Computed values

## gaseous Ir(SiH3)(CO)2, name: dicarbonyl(silyl)iridium
ωB97M-V//ωB97X-D3(BJ) results
Ir 5d share of the orbital emptied by vertical ionization: 77 %
Ir 6s share of the orbital emptied by vertical ionization: 14 %
root-mean-square radius of the orbital emptied by vertical ionization: 1.3 Å

## gaseous IrF2Cl, name: chlorodifluoroiridium
ωB97M-V//ωB97X-D3(BJ) results
Ir 5d share of the orbital emptied by vertical ionization: 62 %
Cl 3p share of the orbital emptied by vertical ionization: 36 %
root-mean-square radius of the orbital emptied by vertical ionization: 1.5 Å

## gaseous IrCp(N2), name: (cyclopentadienyl)(dinitrogen)iridium
ωB97M-V//ωB97X-D3(BJ) results
Ir 5d share of the orbital emptied by vertical ionization: 35 %
C 2p share of the orbital emptied by vertical ionization: 31 %
Ir 6s share of the orbital emptied by vertical ionization: 24 %
N 2p share of the orbital emptied by vertical ionization: 5 %
share of the orbital emptied by vertical ionization that lies outside the free atoms' occupied shells: 5 %
root-mean-square radius of the orbital emptied by vertical ionization: 1.9 Å

## gaseous Ir(NO), name: nitrosyliridium
ωB97M-V//ωB97X-D3(BJ) results
Ir 5d share of the orbital emptied by vertical ionization: 100 %
root-mean-square radius of the orbital emptied by vertical ionization: 1.1 Å